| formula | symmetry | system | functional | reflectance at 589 nm [%] | index of refraction at 589 nm | extinction coefficient κ (λ = 589 nm) | index of refraction at 193 nm | extinction coefficient κ (λ = 193 nm) |
|---|---|---|---|---|---|---|---|---|
| VTi2Si3C6 | P3m1 | - | r²SCAN+rVV10 | 36.19 | 3.848 | 0.787 | 1.781 | 1.817 |
| Ge1 Sn3 Te4 | P2/c | under uniaxial strain of -3% in the [001] direction | GGA-PBEsol | 77.48 | 2.625 | 5.787 | 1.452 | 2.183 |
| magnesium lanthanum chromium oxide (MgLa$_2$CrO$_6$) | R$\bar{3}$ | biaxial ε$_∥$ = +1.6%, (0001) plane | GGA-PBEsol | 19.07 | 2.538 | 0.166 | 2.160 | 1.108 |
| PuGaSn | P6/mmm | - | DFT-LDA | 62.74 | 3.655 | 4.192 | 0.843 | 2.384 |